[PBEsol on HSE06 geometries] model 2 of the HfO2/SiO2/Si(001) stack, Si dangling bond (backed by two Si and one O) with added F (charge 0; 0.1 Å into the amorphous SiO2 from the Si/SiO2 interface at the channel's upper face; nearest its centre are F at 0.8 Å, Si at 0.8 Å and O at 2.0 Å) in a stack (remark: atoms' shifts narrowly missed their lab check; one small model of the interface): defect-induced initial-state ΔE_B(Si 2p) for one atom at a distance of 4.4 Å from the defect center = 0.02 eV, defect-induced initial-state ΔE_B(O 1s) for one atom at a distance of 4.4 Å from the defect center = 0.03 eV, defect-induced initial-state ΔE_B(O 1s) for one atom at a distance of 4.7 Å from the defect center = -0.02 eV